First-principles data

| compound | space group | method | remark | result |
|---|---|---|---|---|
| beta-HfMo2O8 | C2/c | HSE06 hybrid DFT | - | calculated direct band gap 4.45 eV |
| PtCuPS2 | Cmc21 | HSE06 hybrid DFT | - | calculated direct band gap 1.26 eV; calculated band gap with SOC 0.71 eV |
| Si2Te | P-1 | HSE06 hybrid DFT | - | calculated direct band gap 0.54 eV |
| Zn2GeTe4 | I-42m | HSE06 hybrid DFT | - | calculated direct band gap 1.60 eV; calculated band gap with SOC 0.85 eV |
| BiTbSe3 | R3m | HSE06 hybrid DFT | 4f levels left out | calculated direct band gap 1.58 eV |
| Zn2Si2SbAs3 | C2 | HSE06 hybrid DFT | - | calculated direct band gap 1.38 eV |
| SnBa2Te3 | Pnma | HSE06 hybrid DFT | - | calculated direct band gap 2.13 eV; calculated band gap with SOC 1.89 eV |
| Au2GeO3 | P212121 | HSE06 hybrid DFT | - | calculated direct band gap 1.68 eV; calculated band gap with SOC 1.57 eV |
| MoTeSe | P-3m1 | HSE06 hybrid DFT | - | calculated direct band gap 1.66 eV |
| Sb4O4Se3 | Amm2 | HSE06 hybrid DFT | - | calculated direct band gap 1.21 eV |
| delafossite copper aluminum dioxide | R-3m | HSE06 hybrid DFT | - | calculated direct band gap 3.98 eV |
| Ag3VO4 | I-42m | HSE06 hybrid DFT | - | calculated direct band gap 2.45 eV; calculated density 5.85 g/cc; energy above the convex hull of competing phases 10 meV per atom |